compound & symmetry & functional & theoretical E_gap [eV] \\
\hline
C₁₈H₈N₄O₂ & P2₁/c & DFT (LDA) & 1.18 \\
Ca2 Cu3 O6 Ru1 & C2/m & DFT-HSE06 & 1.06 \\
Ga3 La4 Sn1 & Pmm2 & vdW-DF-C09 & 0.00 \\
Bi1 H1 Mg1 Ra1 & P3m1 & DFT-PBEsol & 1.37 \\